Computed values

Compound, Symmetry, Functional, Bulk modulus [GPa]
K3ScCl6, R-3, GGA-PBEsol, 17
Ti2HgCl4, C2/m, LDA, 26